Computed values

Task: estimate the PBE0-D3(BJ)//ωB97X-D3(BJ) result for the gas-phase ion-pair formation e⁻ + ZnEt2(py) → ZnEt(py)⁺ + C2H5⁻ + e⁻ (py: pyridine) (remark: not checked against measurements).
Answer: thermochemical threshold at 0 K 7.66 eV